First-principles data

Formula & Case & Method & Remark & Result \\
\hline
interstitial Al atom in a-SiC:H with 42% H & net charge 0, mean of the cells & r2SCAN meta-GGA & the glass is a bond-switching model & net spin moment (at the transition state of migration) 1 μB; distance from Al to its nearest atom (at the transition state of migration) 1.77 Å; strain energy of the glass (at the transition state of migration) 3.92 eV \\
free-standing monolayer 2H-WS$_2$ with a vacancy on the W site and an adjacent adsorbed H atom & - & HSE06 hybrid DFT & the spin is unsure; may be a broken-symmetry spin state; such sites, shapes and spins missed their lab check & net spin moment (charge -1) 0.0 μB \\
oxygen vacancy with incorporated fluorine near the interface between amorphous HfO$_2$ and the amorphous InGaZnO$_4$ beneath it & z = 1.9 Å into amorphous HfO$_2$, with z = 0 at interface 1 & HSE06 hybrid DFT & one site in one model & net spin moment (charge state +1) 0.00 μB; length of the F atom's shortest bond, to Hf (charge state +1) 2.138 Å; intrinsic atomic orbital (IAO) charge of the F atom (charge state +1) -0.48 e \\
Fe substitutional at the Se site of freestanding single-layer 2H-MoSe$_2$ & - & HSE06 hybrid DFT & the spin is unsure; such sites, shapes and spins missed their lab check & net spin moment (charge 0) 4 μB \\
oxygen vacancy with incorporated fluorine near the interface between amorphous Al$_2$O$_3$ and the amorphous InGaZn$_4$O$_7$ beneath it & z = 1.0 Å into amorphous InGaZn$_4$O$_7$, with z = 0 at interface 1 & HSE06 hybrid DFT & one site in one model & net spin moment (charge state +1) 0.00 μB; length of the F atom's shortest bond, to Al (charge state +1) 1.731 Å; intrinsic atomic orbital (IAO) charge of the F atom (charge state +1) -0.60 e \\
vacant Se site in free-standing monolayer 1T-SnSe$_2$ & - & HSE06 hybrid DFT & such sites, shapes and spins missed their lab check & net spin moment (charge +2) 0.0 μB; net spin moment (charge +1) 1 μB; net spin moment (charge 0) 0.0 μB; net spin moment (charge -2) 0.0 μB \\
oxygen vacancy (V_O) close to the interface between amorphous ZrO$_2$ and amorphous SiO$_2$ & site in the amorphous ZrO$_2$ film, 5.6 Å off interface 1, CN = 3 (Zr) & HSE06 hybrid DFT & one site in one model & net spin moment (charge state +2) 0.00 μB; shortest distance across the vacancy, Zr-Zr (charge state +2) 3.15 Å \\
P incorporated in place of trivalent C (bonded to three Si) near the interface between SiO$_2$ and basal-plane 4H-SiC & interface 2 (SiO$_2$ on the carbon face, (000-1), of 4H-SiC), 0.9 Å into the 4H-SiC & HSE06 hybrid DFT & one site in one model & net spin moment (charge state 0) 0.00 μB; length of the P atom's shortest bond, to Si (charge state 0) 2.171 Å; intrinsic atomic orbital (IAO) charge of the P atom (charge state 0) -0.29 e \\
Mo substitutional at the Se site of freestanding single-layer 2H-WSe$_2$ & - & HSE06 hybrid DFT & such sites, shapes and spins missed their lab check & net spin moment (charge -1) 3 μB; distance from the Mo atom to its nearest neighbour, W (charge -1) 2.72 Å; Bader charge of the Mo atom (charge -1) 0.40 e \\
Cl-for-Se substitution in a freestanding 1T-phase ZrSe$_2$ monolayer & - & HSE06 hybrid DFT & such sites, shapes and spins missed their lab check & net spin moment (charge +1) 0.0 μB; distance from the Cl atom to its nearest neighbour, Zr (charge +1) 2.74 Å; Bader charge of the Cl atom (charge +1) -0.75 e \\
a vacancy on an outer site of N in free-standing monolayer WSi2N4 & - & HSE06 hybrid DFT & such sites, shapes and spins missed their lab check & net spin moment (charge +1) 0.0 μB; net spin moment (charge 0) 1 μB; net spin moment (charge -1) 0.0 μB \\
Ru-for-Hf substitution in a freestanding 1T-phase HfS$_2$ monolayer & - & HSE06 hybrid DFT & such sites, shapes and spins missed their lab check & net spin moment (charge +2) 2 μB; distance from the Ru atom to its nearest neighbour, S (charge +2) 2.35 Å; Bader charge of the Ru atom (charge +2) 0.97 e; net spin moment (charge +1) 3 μB; distance from the Ru atom to its nearest neighbour, S (charge +1) 2.33 Å; Bader charge of the Ru atom (charge +1) 1.09 e \\